formula, system, method, remark, shortest lattice parameter of the pseudocubic cell [Å], b_pc (a_pc ≤ b_pc ≤ c_pc) [Å], longest pseudocubic lattice parameter [Å]
"orthorhombic antipolar HfO2 (space group No. 61, Pbca) containing yttrium on 6.25% of its cation sites and charge-balancing oxygen vacancies on 1.56% of its O sites", "epitaxially strained to the (111) plane of the polar phase at +2% biaxial strain, in its own lowest-energy orientation, single Hf30Y2O63 SQS", GGA-PBEsol, not checked against measurements, 5.086, 5.104, 5.261
"Ga/V-codoped HfO2 in the antipolar Pbca phase, 9.38 cation% Ga and 9.38 cation% V", "fully relaxed Hf26Ga3V3O64 supercell, one special quasi-random structure", GGA-PBEsol, not checked against measurements, 4.943, 5.009, 5.173
tetragonal (P42/nmc) phase of Hf0.5Zr0.5O2 with cation-site La on 6.25% of cation sites and anion-site H on 3.12% of anion sites, "fully relaxed Hf15Zr15La2O62H2 supercell, one special quasi-random structure", HSE, "not checked against measurements; the tetragonal cell is distorted, and is tetragonal only on average", 5.107, 5.120, 5.224
"orthorhombic antipolar Hf0.5Zr0.5O2 (space group No. 61, Pbca) containing barium on 3.12% of its cation sites and charge-balancing oxygen vacancies on 1.56% of its O sites", "epitaxially strained to the (001) plane of the polar phase at -2% biaxial strain, in its own lowest-energy orientation, single Zr16Hf15BaO63 SQS", GGA-PBEsol, not checked against measurements, 4.936, 5.157, 5.265
"Sr-doped m-ZrO2 (space group P21/c), 3.12 cat.% Sr, with 1.56% compensating and 1.56% uncompensated vacancies on the O sites", "fully relaxed Zr31SrO62 supercell, one special quasi-random structure", GGA-PBEsol, not checked against measurements, 5.131, 5.222, 5.294
"HfO2:Gd,F (Pbcn, Gd cation fraction 6.25%, F anion fraction 3.12%)", "fully relaxed Hf30Gd2O62F2 supercell, one special quasi-random structure", GGA-PBEsol, not checked against measurements, 4.948, 5.214, 5.703
Hf0.75Zr0.25O2:Y (12.5 cat%) in the monoclinic P21/c phase with compensating V_O on 3.12% of sites, "fully relaxed Hf21Zr7Y4O62 supercell, one special quasi-random structure", LDA, -, 5.108, 5.161, 5.255
"La/P-codoped Hf0.5Zr0.5O2 in the antipolar Pbca phase, 3.12 cation% La and 3.12 cation% P", "fully relaxed Hf15Zr15LaPO64 supercell, one special quasi-random structure", r²SCAN, not checked against measurements, 5.045, 5.120, 5.281
"Al/V co-substituted HfO2 (monoclinic, P21/c) with cation fractions of 9.38% and 9.38%, respectively", "fully relaxed Hf26Al3V3O64 supercell, one special quasi-random structure", LDA, not checked against measurements, 5.008, 5.026, 5.246
antipolar orthorhombic (Pbca) ZrO2 with Al on 12.5% of the cation sites and compensating vacancies on 3.12% of the O sites, "clamped to the polar phase's (001) plane at +2% biaxial strain, in its own lowest orientation, one quasi-random Zr28Al4O62 cell", LDA, not checked against measurements, 4.886, 5.084, 5.273
"orthorhombic antipolar Hf0.25Zr0.75O2 (space group No. 61, Pbca) containing barium on 3.12% of its cation sites and charge-balancing oxygen vacancies on 1.56% of its O sites", "fully relaxed Zr24Hf7BaO63 supercell, one special quasi-random structure", GGA-PBEsol, not checked against measurements, 5.018, 5.097, 5.262
"monoclinic (P21/c) HfO2 with La on 6.25% of the cation sites and compensating vacancies on 1.56% of the O sites, with the dopants filling adjacent cation planes in turn, normal to the polar phase's b axis", "stress-free, Hf30La2O63 cell", GGA-PBEsol, not checked against measurements, 5.124, 5.209, 5.284
polar orthorhombic (Pca21) ZrO2 with Mg on 6.25% of the cation sites and compensating vacancies on 3.12% of the O sites, "epitaxially strained to the (001) plane of the polar phase at 0% biaxial strain, in its own lowest-energy orientation, single Zr30Mg2O62 SQS", r²SCAN, not checked against measurements; the best-oriented polar phase is strongly distorted, 5.077, 5.092, 5.257
"P42/nmc tetragonal HfO2, Gd on 12.5% of cation sites, compensating O vacancies on 3.12% of O sites", "epitaxially strained to the (111) plane of the polar phase at 0% biaxial strain, in its own lowest-energy orientation, single Hf28Gd4O62 SQS", r²SCAN, "not checked against measurements; the tetragonal cell is distorted, and is tetragonal only on average", 5.130, 5.143, 5.152
antipolar orthorhombic Pbca HfO2 with a cerium cation fraction of 12.5%, "epitaxially strained to the (111) plane of the polar phase at -2% biaxial strain, in its own lowest-energy orientation, single Hf28Ce4O64 SQS", GGA-PBEsol, not checked against measurements, 5.025, 5.076, 5.214
"Ca/W-codoped ZrO2 in the antipolar Pbca phase, 3.12 cation% Ca and 3.12 cation% W", "fully relaxed Zr30CaWO64 supercell, one special quasi-random structure", r²SCAN+rVV10, not checked against measurements, 5.035, 5.088, 5.259
"tetragonal HfO2:Y,P (P42/nmc, 6.25% Y and 6.25% P relative to all cations)", "fully relaxed Hf28Y2P2O64 supercell, one special quasi-random structure", GGA-PBEsol, "not checked against measurements; the tetragonal cell is distorted, and is tetragonal only on average", 5.060, 5.093, 5.168
tetragonal (P42/nmc) HfO2 with Na on 6.25% of the cation sites and compensating vacancies on 4.69% of the O sites, "stress-free, one quasi-random Hf30Na2O61 cell", LDA, "not checked against measurements; the tetragonal cell is distorted, and is tetragonal only on average", 5.030, 5.040, 5.066
"Sr/Ta co-substituted HfO2 (monoclinic, P21/c) with cation fractions of 3.12% and 6.25%, respectively", "fully relaxed Hf29Ta2SrO64 supercell, one special quasi-random structure", r²SCAN+rVV10, not checked against measurements, 5.097, 5.194, 5.259
Hf0.75Zr0.25O2:Ba (6.25 cat%) in the monoclinic P21/c phase with compensating V_O on 3.12% of sites, "fully relaxed Hf23Zr7Ba2O62 supercell, one special quasi-random structure", LDA, not checked against measurements, 5.045, 5.207, 5.232
"Hf0.5Zr0.5O2:Al,F (Pbcn, Al cation fraction 6.25%, F anion fraction 3.12%)", "fully relaxed Hf15Zr15Al2O62F2 supercell, one special quasi-random structure", r²SCAN, not checked against measurements, 4.922, 5.195, 5.694
polar orthorhombic (Pca21) Hf0.5Zr0.5O2 with Y on 12.5% of the cation sites and compensating vacancies on 3.12% of the O sites, "clamped to the polar phase's (111) plane at -2% biaxial strain, in its own lowest orientation, one quasi-random Hf14Zr14Y4O62 cell", r²SCAN, not checked against measurements, 5.078, 5.115, 5.223
"orthorhombic antipolar HfO2 (space group No. 61, Pbca) containing lithium on 6.25% of its cation sites and charge-balancing oxygen vacancies on 4.69% of its O sites", "fully relaxed Hf30Li2O61 supercell, one special quasi-random structure", LDA, not checked against measurements, 4.936, 5.039, 5.157
"orthorhombic antipolar ZrO2 (space group No. 61, Pbca) containing gallium on 6.25% of its cation sites and charge-balancing oxygen vacancies on 1.56% of its O sites", "epitaxially strained to the (001) plane of the polar phase at +1% biaxial strain, in its own lowest-energy orientation, single Zr30Ga2O63 SQS", GGA-PBEsol, not checked against measurements, 4.975, 5.091, 5.300
Hf0.25Zr0.75O2:Mg (3.12 cat%) in the monoclinic P21/c phase with compensating V_O on 1.56% of sites, "fully relaxed Zr24Hf7MgO63 supercell, one special quasi-random structure", GGA-PBEsol, not checked against measurements, 5.128, 5.191, 5.292
"orthorhombic antipolar HfO2 (space group No. 61, Pbca) containing beryllium on 3.12% of its cation sites and charge-balancing oxygen vacancies on 1.56% of its O sites", "epitaxially strained to the (001) plane of the polar phase at -2% biaxial strain, in its own lowest-energy orientation, single Hf31BeO63 SQS", r²SCAN, not checked against measurements, 4.944, 5.143, 5.225
polar orthorhombic (Pca21) ZrO2 with Lu on 6.25% of the cation sites and compensating vacancies on 1.56% of the O sites, "clamped to the polar phase's (001) plane at +2% biaxial strain, in its own lowest orientation, one quasi-random Zr30Lu2O63 cell", LDA, not checked against measurements, 4.959, 5.127, 5.320
"tetragonal ZrO2:Mg,Ta (P42/nmc, 6.25% Mg and 12.5% Ta relative to all cations)", "fully relaxed Zr26Ta4Mg2O64 supercell, one special quasi-random structure", r²SCAN+rVV10, not checked against measurements, 5.054, 5.067, 5.201
non-polar orthorhombic HfO2 (space group Pbcn) co-doped with 6.25 cat.% Sc and 3.12 cat.% W, "fully relaxed Hf29Sc2WO64 supercell, one special quasi-random structure", GGA-PBEsol, not checked against measurements, 4.892, 5.196, 5.715
"Hf0.5Zr0.5O2:Y,F (Pbcn, Y cation fraction 3.12%, F anion fraction 1.56%)", "fully relaxed Zr16Hf15YO63F supercell, one special quasi-random structure", r²SCAN, not checked against measurements, 4.962, 5.236, 5.731
"Ga/V co-substituted ZrO2 (monoclinic, P21/c) with cation fractions of 9.38% and 9.38%, respectively", "fully relaxed Zr26Ga3V3O64 supercell, one special quasi-random structure", r²SCAN+rVV10, not checked against measurements, 5.094, 5.098, 5.364
antipolar orthorhombic (Pbca) ZrO2 with Sn on 6.25% of the cation sites, "clamped to the polar phase's (001) plane at +2% biaxial strain, in its own lowest orientation, one quasi-random Zr30Sn2O64 cell", LDA, not checked against measurements, 4.900, 5.114, 5.321